Simulation summary

1. RhInF<sub>6</sub> in C2/m, two-dimensional crystal, 3 layers thick: rVV10 m<sub>e</sub>* 1.95 m₀
2. chalcopyrite ZnSiSb<sub>2</sub>, arsenic atom occupying an antimony lattice site (As<sub>Sb</sub>), substituted fraction x = 1/32: hybrid DFT (HSE06) computed largest spacing between adjacent energy levels near the Fermi level 1.113 eV, computed energy gap between occupied and unoccupied states 1.113 eV
3. GaSc<sub>3</sub>O(10-10) in P6<sub>3</sub>/mmc, 21.0 Å thick layer: r2SCAN+rVV10 DOS near E<sub>F</sub> (about ±0.2 eV) 0.959 states/eV per atom
4. Ag<sub>3</sub>PSe<sub>4</sub> in Pmn2<sub>1</sub>, iridium atom occupying a phosphorus lattice site (Ir<sub>P</sub>), substituted fraction x = 1/4: hybrid DFT (HSE06) computed largest spacing between adjacent energy levels near the Fermi level 0.960 eV, computed energy gap between occupied and unoccupied states 0.960 eV
5. Pd<sub>2</sub>Pt<sub>3</sub>Ba<sub>8</sub>(110) in C2/m, 7.6 Å thick layer: DFT (PBEsol) DOS near E<sub>F</sub> (about ±0.2 eV) 0.594 states/eV per atom
6. W7Co6 in R-3m, (10-11) surface, 4.1 Å film: MACE-MPA-0 (machine-learned potential) specific surface energy 3.13 J m⁻²
7. LiNaCs<sub>2</sub>Te<sub>2</sub> in P-4m2, bromine atom occupying a tellurium lattice site (Br<sub>Te</sub>), substituted fraction x = 1/8: LAK (remark: doubtful: it includes the strain energy of another functional's geometry) energy of substitution 0.41 eV
8. Al<sub>3</sub>Ga<sub>5</sub>As<sub>6</sub>Sb<sub>2</sub> in Pm: sX-LDA computed largest spacing between adjacent energy levels near the Fermi level 0.927 eV, computed energy gap between occupied and unoccupied states 0.927 eV
9. Al<sub>4</sub>SrO<sub>7</sub> in C2/c, molybdenum atom occupying a strontium lattice site (Mo<sub>Sr</sub>), substituted fraction x = 1/4: r2SCAN+rVV10 net spin magnetization integrated over the cell 4 μ_B, largest on-site spin moment 2.597 μ_B
10. Mn<sub>2</sub>Sr<sub>2</sub>BaSi<sub>4</sub>O<sub>14</sub> in C2, neutral silicon vacancy defect (Vac<sub>Si</sub>) (site 1 of 2), 46-atom supercell, elemental reference states: DFT (r2SCAN) E<sub>f</sub> 9.77 eV
11. Al<sub>5</sub>RuTi in P4/mmm, cobalt atom occupying a ruthenium lattice site (Co<sub>Ru</sub>), substituted fraction x = 1/4: r2SCAN+SOC DOS near E<sub>F</sub> (about ±0.4 eV) 0.395 states/eV per atom
12. ordered Hf<sub>0.25</sub>Ti<sub>0.75</sub>Zn in P4/mmm, neutral hafnium vacancy defect (Vac<sub>Hf</sub>), 32-atom supercell, elemental reference states: DFT (r2SCAN) E<sub>f</sub> 1.88 eV